formula; case; theory; remark; result
a-Si3N4 slab terminated by NH2 (4.3 nm⁻²) and NH (4.3 nm⁻²); "reaction N-H* + HfCp2Cl2 → N-Hf(C5H5)2Cl* + HCl (HfCp2Cl2 = dichlorobis(cyclopentadienyl)hafnium) at a full inhibitor layer of acetic acid (bound by AcOH + NH2* → C2H3O2* + NH3; 4.3 per nm²), 1.16 nm² supercell"; r2SCAN+rVV10; "not checked against measurements; a higher saddle may lie on the way; a spectator ligand has slipped on or left its metal; its edge-sharing tetrahedra may be unusually reactive; one patch of a glass that a learned potential made; the slab has a lower form"; "apparent barrier (transition state vs. separated reactants) 2.75 eV; activation energy from the adsorbed state 3.67 eV; ΔETS, inhibited minus uninhibited surface, each at its best site 2.76 eV"
non-crystalline MgSiO3; reaction Si-O + H2O → Si-OH + H-O of one molecule with one Si-O bond, 3 typical bonds, averaged; r2SCAN on r2SCAN+rVV10 geometries; "barely checked against measurements; a learned potential made the glass; probably about 0.2 eV too low, to judge by coupled cluster on molecules; the search is unsure in glasses with a metal; at some sites the attacked bond doesn't fully break"; ETS (vs. free gas + empty glass) 1.50 eV